First-principles data

With r2SCAN on HSE06 geometries, we obtain for the (Si_{Ga} + Va_{As}) complex in zinc-blende gallium(III) arsenide in F-43m (charge +1, spin 1/2, about Cs symmetry) (remark: this charge is never the stable one) a net spin on all the As atoms of 0.33 electrons, a net spin on all the Ga atoms of 0.24 electrons and a net spin on all the Si atoms of 0.43 electrons.